Computed values

compound	symmetry	case	method	remark	result
gas-phase ligand exchange via proton transfer Ga(CH₃)₃ + CH₃CH(CH₃)OH → Ga(CH₃CH(CH₃)O)(CH₃)₂ + CH₄	-	-	PBE0-D3(BJ)//ωB97X-D3(BJ)	-	molar reaction enthalpy Δ_rH at T = 298 K -85.7 kJ/mol
a-InZnO (In:Zn = 1:2)	-	Zn atom (bonded to 5 O; to 4 O without the defect; 2.72 Å from the defect) at interstitial H (charge -1; as a hydroxyl; nearest metals Zn at 2.4 Å, In at 2.5 Å, Zn at 2.6 Å, In at 2.7 Å and Zn at 2.7 Å)	LAK on r2SCAN geometries	such values missed their lab check; a learned potential made the glass; it may ionize in a larger cell; metals trap two of the electrons, and in HSE06 such forms are almost never as stable as charge +1	⁶⁷Zn C_Q 25.9 MHz
InAlP2 (P-4m2) with Se on 6.25% of the P sites (1.4×10²¹ cm⁻³)	-	ordered alloy, periodic array of neutral dopants, at the undoped r2SCAN lattice, no spin-orbit coupling	TASK on r2SCAN geometries	not checked against measurements; the sampled k-points may miss some valleys	E_F − E_CBM of the pure host at equal electron concentration with a homogeneous compensating background charge 0.306 eV
an extra Mo atom in hydrogenated amorphous silicon carbonitride (SiCN:H) with 21% H	-	mean over cells' lowest sites	PBEsol on r2SCAN geometries	not checked against measurements; the glass is a bond-switching model; the guest binds to a flaw of the glass in some cells; inside a band	transition level ε(+4/+3) measured from the VBM -0.83 eV
a single Ir adatom on Au(100)	-	-	r2SCAN+rVV10	this method missed its lab check on barriers; the adatom is metastable, as it's lower once it enters or rearranges the surface; functionals disagree on its spin	hopping barrier along the easiest diffusion direction 1.422 eV; activation energy for adatom exchange with a surface atom 0.145 eV
an intermediate of the gas-phase oxidative addition IrCl3 + SiH2Cl2 → IrH(SiHCl2)Cl3	-	triplet, with both the old and the new bonds	PBE0-D3(BJ)//ωB97X-D3(BJ)	not checked against measurements; strong spin-orbit coupling is left out	ΔH_298 with respect to the isolated reactants -83.2 kJ/mol
the aqueous cleavage of the Si-Si bond of SiF3-Si(SiH3)(GeH3)2 (a cluster model of SiGe) by F⁻	-	3 further explicit waters, etchant at 1 mol/L, associative path	PBE0-D3(BJ)/SMD//B3LYP-D4	this method missed its lab check	Gibbs energy change from the separated reactants to the first intermediate (adduct) at 25 °C -19.4 kJ/mol; ΔG_TS2 relative to the free reactants (Si-O bond forming, T = 25 °C) 9.1 kJ/mol; Gibbs energy ΔG of the 2nd intermediate (addition complex) relative to the infinitely separated reactants at 25 °C -4.3 kJ/mol; Gibbs energy of the third transition state relative to the separated reactants (Si-Si breaks and H transfer, 25 °C) 30.0 kJ/mol; Gibbs free energy of intermediate 3 (bond cleaved, new group on the central atom) relative to the separated reactants at 25 °C 8.3 kJ/mol; G_rel of the product complex (25 °C, reference: infinitely separated reactants) -94.4 kJ/mol
aluminium nitride	P6₃mc, No. 186	S substituting for N at a c-type threading screw dislocation (TSD), b = [0001], line direction [0001], lowest-energy core found, one defect every 10.0 Å along the line	r2SCAN	this method missed its lab check in Si	defect–dislocation interaction energy, attraction counted as positive, Fermi energy 1.18 eV above the valence band edge 3.10 eV; defect–dislocation interaction energy, attraction counted as positive, Fermi energy 3.33 eV above the valence band edge 3.27 eV
unsupported (101) nanosheet comprising 6 cationic layers of t-Hf₀.₅Zr₀.₅O₂ (P42/nmc)	-	indexed on a 3.6 × 3.6 × 5.2 Å cell, Hf and Zr in alternate planes, bare, 2 Nd for Hf and 1 O vacancy per 45 Å² cell, dopants in the second cation layer	one-shot HSE06 on r2SCAN+rVV10 orbitals and geometries	the same calculation in r2SCAN+rVV10 missed its lab check; the doped film is only metastable; includes the doped film's leaving its phase with the dopants in the middle	segregation energy relative to the film centre, negative if favourable -0.023 eV per Nd
polar orthorhombic ZrO₂ (space group Pca2_1) with 6.25% of the cations replaced by Y and 6.25% by Nb	-	Zr₂₈Y₂Nb₂O₆₄ SQS (one configuration), (001) film strained biaxially by +2%, collective polarization reversal with role reversal of polar and spacer layers	r2SCAN	the same calculation in r2SCAN+rVV10 missed its lab check; real films switch at far lower fields	intrinsic coercive field from the maximum slope of the switching path, forward 20.7 MV/cm; theoretical intrinsic coercivity from the steepest slope of the polarization-reversal path, backward 23.8 MV/cm
OH-terminated α-cristobalite SiO₂(101) with 4.9 single Si-OH groups per nm²	-	band of the O-H stretch of hydrogen-bonded OH bonded to Si (mixed with the O-H stretch of hydrogen-bonded OH bonded to Ge; the lower in wavenumber of 2 such; one mode per cell) at the reacting site before the step Ge-O-H* + Hf(NMe2)4 → Ge-O-Hf(NMe2)3* + HNMe2 (earlier: GeCl4 binds at O-H and loses Cl as HCl, then H2O replaces the grafted group's Cl with OH, releasing HCl (three times)), computational cell 1.6 nm² in area	r2SCAN+rVV10	such values missed their lab check in r2SCAN+rVV10; rough for a hydrogen-bonded group	ν_anh (Morse estimate) 3204 cm-1
a-InGaO (In:Ga = 3:1)	-	O atom (of those within 4 Å) whose 1s level changes most at an O vacancy holding one H (charge -1; with two electrons trapped on metals)	r2SCAN ΔSCF	not checked against measurements; a learned potential made the glass; most sites may ionize in a larger cell; some sites aren't minima in HSE06; some sites include a lasting rearrangement of the glass; most sites are probably less stable than at charge +1	1σ spread of the O 1s core-level binding-energy shift over 18 sites 0.42 eV
Mo(110) with no preadsorbed species	-	band of the skeletal bend at CH bonded to two C and O (mixed with the rock of CH3 bonded to C; one mode per cell) at the reacting site after the step AlMe2(OiPr) → AlMe(OiPr)* + Me*, computational cell 1.1 nm² in area	r2SCAN+rVV10	such values missed their lab check in r2SCAN+rVV10; the product may have lower forms	harmonic frequency 386 cm-1; harmonic wavenumber with deuterium substituted for hydrogen 332 cm-1
amorphous InGaZnO₄ surface with 6.9 OH groups per nm²	-	band of the O-H stretch of hydrogen-bonded OH bonded to Ga and In (the lower in wavenumber of 2 such; one mode per cell) at the reacting site before the step O-H* + O-WF5* → (O)2WF4* + HF (earlier: WF6 binds at O-H and loses F as HF), computational cell 1.2 nm² in area	r2SCAN+rVV10	one small patch, and a learned potential made the glass	average interatomic distance in the bonds that stretch 0.988 Å; bond-projected interatomic force constant in Cartesian coordinates 37.6 eV/Å²; H···O H-bond distance 1.75 Å
gaseous GaMe2(dmae)	-	name: (2-dimethylaminoethoxo)dimethylgallium	G0W0@ωB97X-D3(BJ)//ωB97X-D3(BJ)	not checked against measurements	ionization energy of occupied level 8, counted from the highest, degenerate levels grouped 13.4 eV; ionization energy of occupied level 9, counted from the highest, degenerate levels grouped 14.1 eV; ionization energy of occupied level 10, counted from the highest, degenerate levels grouped 14.4 eV; ionization energy of occupied level 11, counted from the highest, degenerate levels grouped 14.8 eV; ionization energy of occupied level 12, counted from the highest, degenerate levels grouped 15.4 eV; ionization energy of occupied level 13, counted from the highest, degenerate levels grouped 16.5 eV
gaseous TaCl4(hfac)⁺	-	doublet, cation of: tetrachloro(hexafluoroacetylacetonato)tantalum	ωB97X-D3(BJ)	-	ZPVE 1.972 eV